First-principles data

[r²SCAN] Al2Si2O7 (P21/c): volume = 10.4 Å³/atom
[rSCAN] chalcopyrite LiAlTe2: volume = 30.2 Å³/atom
[PET-OMat-S (machine-learned potential)] Mo2S2SeTe (P21/m) (remark: doubtful: it relaxed to a cell whose proportions differ from the given one's by over 8%): volume = 24.2 Å³/atom
[PET-OMat-S (machine-learned potential)] Fe2CoPd (Cmmm), +1% biaxial strain in the (001) plane: volume = 12.8 Å³/atom